We ran MS1 on Nb2TaMo in Fm-3m (at the lattice parameters of Nb2WMo) and found that its density of states within about 0.2 eV of the Fermi level is 1.014 states/eV per atom and its mean Fermi velocity is 6.246 10⁵ m/s. We ran GGA-PBEsol on LaSn2TaO6 in Fm-3m and found that its energy of formation is -2.13 eV per atom. We ran MACE-MPA-0 (machine-learned potential) on Pb2SnTi3O9 in P4/mmm (at a pressure of 6 GPa) and found that its volume is 12.1 Å³ per atom. We ran DFT-LDA on CdPb2ZnO4 in Imm2 (at a pressure of 2.5 GPa) (remark: doubtful) and found that its hole mass (harmonic mean over directions) is 1.144 m_e. We ran GGA-PBEsol on Ti2Ag3 in I4/mmm (at a pressure of 5 GPa) and found that its volume is 16.0 Å³ per atom. We ran GGA-PBEsol on wolframite-type GaTaO4 in P2/c (-2% biaxial strain in the (010) plane) and found that its volume is 10.4 Å³ per atom. We ran GGA-PBEsol on Pt7Ni in Fm-3m (uniaxial strain ε = -3% along [111]) and found that its lattice constant a is 7.735 Å, its density is 20.46 g/cm³, its mean distance to the nearest neighbour is 2.697 Å, its shortest distance from Pt to its first shell of neighbours is 2.697 Å, its longest distance from Pt to its first shell of neighbours is 2.772 Å and its mean transverse strain is 1.131 %. We ran PBEsol+SOC on AmOCl in P4/nmm (+2.25% strain along the [110] axis, no transverse cell relaxation) (remark: doubtful) and found that its density of states within about 0.2 eV of the Fermi level is 1.557 states/eV per atom. We ran MVS on Mn7CuN2 in P4/mmm and found that its net moment is 2.51 μB per atom. When Ba2SiTeSe3 in P21/m is calculated with GGA-PBEsol, the volume is 30.8 Å³ per atom. When MgCoIrSn in F-43m (+1.5% biaxial strain in the (110) plane) is calculated with revTPSS, the net moment is 0.14 μB per atom. When Ag2Ta2Se5S in Cm (uniaxial strain ε = +2% along [010]) is calculated with r²SCAN, the density of states within about 0.2 eV of the Fermi level is 0.022 states/eV per atom, the energy relative to the unstrained cell is 3.402 meV/atom and the uniaxial stress, positive in tension is 2.615 GPa. We ran MACE-MPA-0 (machine-learned potential) on RuCuAl4 in P4/mmm (+2.25% (001) biaxial strain) and found that its volume is 17.0 Å³ per atom. When Fe3Pd5 in Cmmm (without spin polarization) is calculated with v2-sregTM, the density of states within about 0.4 eV of the Fermi level is 2.120 states/eV per atom. We ran GGA-PBEsol on CoPtNi2Si4 in Pm (uniaxial strain ε = -1% along [100]) and found that its volume is 12.4 Å³ per atom. When ScRh4In3 in R-3m (+4.5% [1-100]/[0001] shear strain) is calculated with GGA-PBEsol (remark: doubtful: the average over energy may be far from the value at the Fermi level itself, and can even change the other way), the density of states within about 0.2 eV of the Fermi level is 0.486 states/eV per atom. When WTi2S6 in C2/m is calculated with PBEsol+DMFT, the largest lasting moment of a d shell in the paramagnet is 0.077 μB, the largest instantaneous moment of a d shell is 1.482 μB and the mass enhancement of the quasiparticles is 1.045. We ran DFT-LDA on TiVGe2 in Pmm2 (+3% (100) biaxial strain) and found that its density of states within about 0.2 eV of the Fermi level is 0.634 states/eV per atom, its mean Fermi velocity is 4.032 10⁵ m/s, its energy relative to the unstrained cell is 19.02 meV/atom and its mean in-plane stress, positive in tension is 7.736 GPa. When Cu3AsTe4 in Pmn21 is calculated with GGA-PBEsol, the energy of formation is 0.01 eV per atom. When NiGe4 in P3121 is calculated with r²SCAN, the energy of formation is 0.10 eV per atom. We ran evGW0@r2SCAN on Bi2Si2O7 in C2/m (+1% biaxial strain in the (001) plane, other dimensions held) and found that its theoretical smallest direct gap is 4.006 eV. We ran GGA-PBEsol on TlPbBr3 in Pnma and found that its volume is 32.0 Å³ per atom. We ran EAM (force field) on Ni7AuAl4 in Pm and found that its volume is 13.5 Å³ per atom. We ran MACE-MPA-0 (machine-learned potential) on Pb2FeBiO6 in Fm-3m and found that its volume is 14.1 Å³ per atom.